Computed values

[PBEsol] Cd2K2F2Br3Cl (Pm): formation energy = -1.74 eV/atom
[r2SCAN] NpAs2 (P4/nmm), neutral neptunium-site vacancy, 24-atom cell: density of states within about 0.4 eV of the Fermi level = 0.782 states/eV per atom, spin polarisation near the Fermi level = 33.67 %, largest spin moment on one atom = 3.052 μB
[HSE06] ordered In0.25Al0.75As0.375Sb0.625 (R3m), antimony-site germanium (site 5 of 5), 1 in 15: calculated widest gap near the Fermi level = 0.730 eV, calculated gap between filled and empty levels = 0.000 eV
[r2SCAN] AlMoHf6 (I4/mmm), (100) surface plane, 9.0 Å film: work function = 4.06 eV
[HISS] Cu3NiSc4 (P4/mmm), (110) surface plane, 9.0 Å film: work function = 3.49 eV
[PBEsol] Pd8Cu, (110) film, about 12 Å thick ({100} on the underlying cubic axes), with Au for the outermost Pd: density of states within about 0.2 eV of the Fermi level = 1.116 states/eV per atom
[PBEsol+D4] AlN (R3m), nitrogen-site carbon (site 2 of 5), 1 in 35: net spin moment of the cell = 1 μB, largest spin moment on one atom = 0.370 μB
[PBEsol] ZnBe3Te2S2 (Cmm2): formation energy = -0.59 eV/atom
[r2SCAN] Sr2TiRuO6 (Fm-3m), La substituting for Sr, 1 in 8: density of states within about 0.4 eV of the Fermi level = 0.191 states/eV per atom, spin polarisation near the Fermi level = -93.96 %, net spin moment of the cell = 7 μB, largest spin moment on one atom = 1.108 μB
[LDA] ordered Cu2Cd0.5Hg0.5SnTe4 (Amm2) (remark: doubtful: it includes the strain energy of another functional's geometry): formation energy = -0.13 eV/atom
[r2SCAN+D3(BJ)] HfTe3 (P21/m), tellurium-site sulfur (site 1 of 3), 1 in 24: substitution energy = -0.81 eV
[PBEsol] VAl12 (Im-3), (001) surface, 7.5 Å film: magnetic moment = 0.05 μB/atom
[SCAN+rVV10] Mg6ZnGa (C2/m), neutral C interstitial, 32-atom cell, from the pure elements (remark: doubtful: it includes the strain energy of another functional's geometry): formation energy = 0.50 eV
[mBEEF] NbRhNi4 (F-43m), neutral Rh-on-Nb antisite, 24-atom cell, from the pure elements (remark: doubtful: it includes the strain energy of another functional's geometry): formation energy = 1.83 eV
[rMS-RPBEl] CaRhGe3 (I4mm), Cd substituting for Ca, 1 in 5 (remark: doubtful: it includes the strain energy of another functional's geometry): substitution energy = 2.84 eV
[r2SCAN] AgPt (R-3m): density of states within about 0.2 eV of the Fermi level = 0.592 states/eV per atom, mean Fermi velocity = 6.014 10⁵ m/s